LiCl (F-43m), V<sub>Li</sub><sup>×</sup>, 54-atom cell, Cl-rich / PBEsol / E<sub>f</sub>: 1.39 eV
GaAl7P8 (P-42m), neutral Al vacancy (site 2 of 4), 64-atom cell, from the pure elements / r²SCAN+D4 / E<sub>f</sub>: 5.49 eV
MgRh<sub>2</sub>Ga<sub>4</sub> (P4<sub>2</sub>/mnm), Mg<sub>Rh</sub><sup>×</sup>, 28-atom cell, from the pure elements / PET-OMat-S (machine-learned potential) / E<sub>f</sub>: 1.94 eV
InGa2As3 (P-4m2), neutral Ga-on-As antisite (site 2 of 3), 24-atom cell, from the pure elements / r2SCAN / E<sub>f</sub>: 2.00 eV
BaLaAgS3 (C2/m), neutral Ag vacancy, 36-atom cell, from the pure elements / r2SCAN / E<sub>f</sub>: 1.00 eV
Mg<sub>2</sub>Pb<sub>5</sub>Se<sub>7</sub> (P-1), V<sub>Se</sub><sup>×</sup> (site 4 of 4), 28-atom cell, from the pure elements / LDA (remark: doubtful: it includes the strain energy of another functional's geometry) / E<sub>f</sub>: 2.73 eV
Sc5In3N8 (Pmmm), neutral Sc vacancy (site 2 of 2), 32-atom cell, from the pure elements / r²SCAN+SOC (remark: doubtful: it includes the strain energy of another functional's geometry) / E<sub>f</sub>: 9.79 eV
Co<sub>2</sub>Ge (P4/nmm), B<sub>i</sub><sup>×</sup>, 24-atom cell, Co-rich / r2SCAN (remark: doubtful: it includes the strain energy of another functional's geometry) / E<sub>f</sub>: 1.37 eV
Zr<sub>2</sub>RuZn<sub>3</sub> (R-3m), Zr<sub>Zn</sub><sup>×</sup>, 24-atom cell, from the pure elements / HSE06 (remark: doubtful: it includes the strain energy of another functional's geometry) / E<sub>f</sub>: 0.64 eV
V<sub>12</sub>CuGe<sub>3</sub> (Pmmm), v<sub>V</sub><sup>×</sup> (site 5 of 5), 32-atom cell, from the pure elements / PBEsol / E<sub>f</sub>: 2.15 eV
In<sub>4</sub>NP<sub>2</sub>As (Amm2), P<sub>N</sub><sup>×</sup>, 32-atom cell, from the pure elements / PBEsol+D3(BJ) (remark: doubtful: it includes the strain energy of another functional's geometry) / E<sub>f</sub>: -1.13 eV
In3AlAs4 (Pm), neutral As vacancy (site 2 of 8), 32-atom cell, from the pure elements / PET-OMAD-S+D3(BJ) (machine-learned potential) / E<sub>f</sub>: 1.91 eV
Cd2SSe (Cm), neutral Li interstitial, 32-atom cell, from the pure elements / MACE-MPA-0 (machine-learned potential) / E<sub>f</sub>: -0.67 eV
Ca<sub>2</sub>CoNi<sub>3</sub>As<sub>4</sub> (P-4m2), Co<sub>As</sub><sup>×</sup> (site 1 of 3), 30-atom cell, from the pure elements / r2SCAN (remark: doubtful: it includes the strain energy of another functional's geometry) / E<sub>f</sub>: 0.87 eV
La6Ge2AsTe3 (P-1), neutral La vacancy (next to 1 As, 2 Ge and 3 Te), 36-atom cell, from the pure elements / SevenNet-0 (machine-learned potential) / E<sub>f</sub>: 3.18 eV
Zr<sub>4</sub>GaPN<sub>2</sub> (P-6m2), Ga<sub>N</sub><sup>×</sup>, 32-atom cell, from the pure elements / r²SCAN+SOC / E<sub>f</sub>: 5.16 eV
Ca<sub>5</sub>Ge<sub>3</sub>H (I4/mcm), V<sub>H</sub><sup>×</sup>, 36-atom cell, from the pure elements / HSE06 (remark: doubtful: it includes the strain energy of another functional's geometry) / E<sub>f</sub>: 0.58 eV
Nb<sub>6</sub>Mo<sub>5</sub>Rh (C2/m), V<sub>Mo</sub><sup>×</sup> (site 3 of 3), 24-atom cell, from the pure elements / LDA (remark: doubtful: it includes the strain energy of another functional's geometry) / E<sub>f</sub>: 3.01 eV
Pt<sub>5</sub>SSe<sub>9</sub> (P3m1), V<sub>Se</sub><sup>×</sup> (site 2 of 9), 60-atom cell, from the pure elements / r2SCAN (remark: doubtful: it includes the strain energy of another functional's geometry) / E<sub>f</sub>: 1.78 eV
InAl2P3 (P3m1), neutral P vacancy (site 4 of 6), 48-atom cell, from the pure elements / r²SCAN+D3(BJ) (remark: doubtful) / E<sub>f</sub>: 2.74 eV
Bi<sub>3</sub>Te<sub>2</sub>Se (P-3m1), V<sub>Se</sub><sup>×</sup>, 36-atom cell, from the pure elements / optB88-vdW (remark: doubtful: it includes the strain energy of another functional's geometry) / E<sub>f</sub>: 2.13 eV
Cs<sub>2</sub>MnSe<sub>2</sub> (Ibam), Se<sub>i</sub><sup>×</sup>, 30-atom cell, from the pure elements / r2SCAN (remark: not the ground state) / E<sub>f</sub>: 0.43 eV
TiMo5PtAl (Pmm2), neutral Mo-on-Pt antisite, 32-atom cell, from the pure elements / SevenNet-l3i5 (machine-learned potential) / E<sub>f</sub>: 0.99 eV
LuRhSn (P31m), Lu<sub>Rh</sub><sup>×</sup> (next to 6 Lu and 3 Sn), 27-atom cell, from the pure elements / SevenNet-0 (machine-learned potential) / E<sub>f</sub>: 2.36 eV
Cs<sub>2</sub>SrSn<sub>2</sub>Se<sub>4</sub> (C2/m), Sn<sub>Se</sub><sup>×</sup> (7-fold site), 27-atom cell, from the pure elements / r2SCAN / E<sub>f</sub>: 3.59 eV
SrNi2V2O8 (R-3), neutral V-on-Sr antisite, 52-atom cell, from the pure elements / r2SCAN / E<sub>f</sub>: 4.76 eV
Rb<sub>2</sub>LiTiCl<sub>6</sub> (P-3m1), Ti<sub>i</sub><sup>×</sup>, 30-atom cell, from the pure elements / HSE06 (remark: doubtful: it includes the strain energy of another functional's geometry) / E<sub>f</sub>: 1.36 eV
ScTaAl<sub>4</sub> (F-43m), V<sub>Sc</sub><sup>×</sup>, 24-atom cell, from the pure elements / OFR2 / E<sub>f</sub>: 3.55 eV
Hf<sub>2</sub>TaNbC<sub>4</sub> (I4/mmm), V<sub>Hf</sub><sup>×</sup>, 32-atom cell, from the pure elements / LAK (remark: doubtful: it includes the strain energy of another functional's geometry) / E<sub>f</sub>: 6.45 eV
Ti<sub>2</sub>Rh<sub>3</sub>Cu (P-3m1), V<sub>Rh</sub><sup>×</sup> (next to 3 Cu, 6 Rh and 5 Ti), 36-atom cell, from the pure elements / MACE-MPA-0 (machine-learned potential) / E<sub>f</sub>: 1.81 eV
zinc blende MgS, Li<sub>i</sub><sup>×</sup>, 54-atom cell, Mg-rich / HSE06 (remark: doubtful: it includes the strain energy of another functional's geometry) / E<sub>f</sub>: 0.88 eV
Fr<sub>3</sub>TeSe (P3), Se<sub>Te</sub><sup>×</sup> (site 1 of 2), 30-atom cell, from the pure elements / PBEsol / E<sub>f</sub>: -0.06 eV